First-principles data

formula & symmetry & functional & valence spin splitting [meV] & valence spin splitting coefficient α [eV Å] & conduction spin splitting [meV] & conduction spin splitting coefficient α [eV Å] \\
\hline
C14H18F6N2O2 & P-1 & r2SCAN + SOC & 0.00 & 0.00 & 0.00 & 0.00 \\